{"compound": "K2NiF4-type Sr₂MoO₄", "method": "DFT-HSE06", "enthalpy of formation [eV/atom]": -2.54}
{"compound": "Sc2Zn3Si", "space_group": "Pmc21", "method": "DFT-r2SCAN", "enthalpy of formation [eV/atom]": -0.52}